{"formula": "Sr2Zn3Ge", "sg": "Fmmm", "xc": "r²SCAN+rVV10", "bulk elastic modulus [GPa]": 45}
{"formula": "ZrPdGe", "sg": "Pnma", "xc": "DFT-r2SCAN", "bulk elastic modulus [GPa]": 161}
{"formula": "Ag₂InGaTe₂Se₂", "sg": "#5", "xc": "DFT-r2SCAN", "bulk elastic modulus [GPa]": 47}
{"formula": "DyFe₂SiC", "sg": "#63", "xc": "DFT-r2SCAN", "bulk elastic modulus [GPa]": 145}
{"formula": "MgNiIn", "sg": "#70", "xc": "DFT-r2SCAN", "bulk elastic modulus [GPa]": 87}
{"formula": "Hf₃PbN", "sg": "#63", "xc": "DFT-r2SCAN", "bulk elastic modulus [GPa]": 121}
{"formula": "Mg₂Ag₃", "sg": "#139", "xc": "r²SCAN+rVV10", "bulk elastic modulus [GPa]": 80}
{"formula": "Hf₅N₂", "sg": "#15", "xc": "DFT-r2SCAN", "bulk elastic modulus [GPa]": 174}
{"formula": "Li₂IrSi₃", "sg": "#194", "xc": "DFT-r2SCAN", "bulk elastic modulus [GPa]": 123}
{"formula": "Ac₄Pt₃Te", "sg": "#38", "xc": "DFT-r2SCAN", "bulk elastic modulus [GPa]": 64}
{"formula": "GdZrSb", "sg": "#139", "xc": "DFT-r2SCAN", "bulk elastic modulus [GPa]": 79}
{"formula": "Y₃U₂Ru₄", "sg": "#12", "xc": "DFT-r2SCAN", "bulk elastic modulus [GPa]": 105}
{"formula": "CsAgTe₂", "sg": "#12", "xc": "DFT-r2SCAN", "bulk elastic modulus [GPa]": 16}
{"formula": "Ag2BeSiSe4", "sg": "I-4", "xc": "DFT-r2SCAN", "bulk elastic modulus [GPa]": 62}
{"formula": "Rh₂BiSb", "sg": "#187", "xc": "DFT-PBEsol", "bulk elastic modulus [GPa]": 146}
{"formula": "SrMn₄O₈", "sg": "#14", "xc": "DFT-r2SCAN", "bulk elastic modulus [GPa]": 89}
{"formula": "Mg₄Sb₂O₉", "sg": "#165", "xc": "DFT-r2SCAN", "bulk elastic modulus [GPa]": 156}
{"formula": "pyrite-type magnesium peroxide", "xc": "r²SCAN+rVV10", "bulk elastic modulus [GPa]": 146}
{"formula": "CaAuCd", "sg": "#62", "xc": "DFT-r2SCAN", "bulk elastic modulus [GPa]": 61}
{"formula": "MoRu", "sg": "#65", "xc": "DFT-r2SCAN", "bulk elastic modulus [GPa]": 294}
{"formula": "Hf₂₄AlGe₁₅", "sg": "#44", "xc": "DFT-r2SCAN", "bulk elastic modulus [GPa]": 140}
{"formula": "CaAg₈Zn₄", "sg": "#139", "xc": "DFT-PBEsol", "bulk elastic modulus [GPa]": 99}
{"formula": "BaGa(BO₃)F₂", "sg": "#176", "xc": "DFT-r2SCAN", "bulk elastic modulus [GPa]": 76}
{"formula": "La7TeBr12", "sg": "R-3", "xc": "r²SCAN+rVV10", "bulk elastic modulus [GPa]": 22}
{"formula": "SrGe₃", "sg": "#139", "xc": "r²SCAN+rVV10", "bulk elastic modulus [GPa]": 54}
{"formula": "Mn₅Si₄O₁₄", "sg": "#2", "xc": "r²SCAN+U", "bulk elastic modulus [GPa]": 68}
{"formula": "Co₂Cu₃", "sg": "#166", "xc": "DFT-r2SCAN", "bulk elastic modulus [GPa]": 177}
{"formula": "Cd₃ZnSe₄", "sg": "#215", "xc": "r²SCAN+rVV10", "bulk elastic modulus [GPa]": 57}
{"formula": "CsGdZnTe₃", "sg": "#63", "xc": "DFT-r2SCAN", "bulk elastic modulus [GPa]": 20}
{"formula": "Hf3Si", "sg": "P42/n", "xc": "DFT-r2SCAN", "bulk elastic modulus [GPa]": 133}
{"formula": "AgSbTe", "sg": "#62", "xc": "DFT-r2SCAN", "bulk elastic modulus [GPa]": 39}
{"formula": "SrAu₂S₂", "sg": "#141", "xc": "DFT-r2SCAN", "bulk elastic modulus [GPa]": 42}